Simulation summary

Task: estimate the RPBE result for nickel impurity at the CSL Σ3 (111)[1-10] symmetric tilt boundary in face-centred cubic copper (solute concentration at the boundary of 1 atom/0.66 nm²) (remark: the same calculation in r2SCAN missed its lab check).
Answer: segregation energy from a substitutional site in bulk Cu (negative if bound) (most stable site) 0.01 eV

Q: What does DFT (PBEsol) give for Co at the coincidence interface of Cu(111) with Ta-terminated rock-salt TaN(111) (one solute atom per 0.72 nm², matched at 13:9 surface cells, rotated by 13.9°, TaN strained by -2.3% and -2.3%) (remark: not checked against measurements; an idealized interface, with no sites tried inside the TaN; the partner has distorted)?
A: The segregation energy from a substitutional site in bulk Cu (negative if bound) (most stable site) is -0.39 eV.

Q: What does r2SCAN meta-GGA give for Ti at the coincidence interface of Cu(001) with TiN(001) (substituting for Cu 3.0 Å from the interface plane, one solute atom per 0.83 nm², matched at 13:9 surface cells, rotated by 33.7°, TiN strained by 1.5% and 1.5%) (remark: not checked against measurements; an idealized interface, with no sites tried inside the TiN)?
A: The segregation energy from a substitutional site in bulk Cu (negative if bound) is -0.44 eV.